Mn$_4$Mg$_2$Se$_4$TeS (Cm, monoclinic) was studied in DFT-PBEsol (remark: doubtful: the gap is so narrow that the bands may be inverted), where its electron band mass equals 1.81 m_0. Within DFT (r2SCAN), GaYO$_3$ (R3c, rhombohedral) is found to have an electron band mass of 0.47 m_0. orthorhombic CdP$_2$ (P = 2 GPa) was studied in vdW-DF-cx, where its electron band mass equals 0.49 m_0. CaRb$_2$Se$_2$O$_8$ (R$\bar{3}$m, rhombohedral) (ε$_{biax}$ = -1.5% in the (0001) plane) was studied in hybrid DFT (HSE06), where its electron band mass equals 0.48 m_0. NbRb$_3$O$_8$ (I$\bar{4}$2m, tetragonal) was studied in DFT (r2SCAN), where its electron band mass equals 2.32 m_0. Within SCAN, GeTiO$_3$ (P4mm, tetragonal) (remark: doubtful) is found to have an electron band mass of 1.29 m_0. NaSbO$_3$ (Cmcm, orthorhombic) was studied in LAK, where its electron band mass equals 0.42 m_0. Li$_2$Pb$_2$STeF$_2$ (P4mm, tetragonal) was studied in GLLB-SC, where its electron band mass equals 0.33 m_0. Within DFT (r2SCAN), KNaZnCdSbAs (P3m1) is found to have an electron band mass of 0.06 m_0. Within DFT-PBEsol, Ta$_2$HfBaO$_8$ (P$\bar{3}$m1, trigonal) is found to have an electron band mass of 0.96 m_0. Sn$_4$GeS$_4$Se (R3m, rhombohedral) was studied in DFT (r2SCAN), where its electron band mass equals 0.24 m_0. HgSnPb$_3$Se$_5$ (R3m, rhombohedral) was studied in DFT (r2SCAN), where its electron band mass equals 0.22 m_0.